First-principles data

PBE gives ZnSnBi2 (space group R3m) a density of states within about 0.2 eV of the Fermi energy of 0.178 states/eV per atom and a mean carrier speed at the Fermi energy of 5.646 10⁵ m/s.

PBEsol predicts that the (100) surface of rutile VO2 (space group P42/mnm) (11.3 Å film) has a density of states within about 0.2 eV of the Fermi energy of 0.471 states/eV per atom, a near-EF spin polarization of 80.64 % and a highest spin moment of any atom of 1.265 μ_B.

LDA gives TiVO4 (space group Cmmm) a density of states within about 0.2 eV of the Fermi energy of 0.477 states/eV per atom, a near-EF spin polarization of 81.18 % and a highest spin moment of any atom of 0.674 μ_B.

LDA gives FeCoB (space group Fmmm) a density of states within about 0.2 eV of the Fermi energy of 0.912 states/eV per atom, a near-EF spin polarization of -21.50 % and a highest spin moment of any atom of 1.730 μ_B.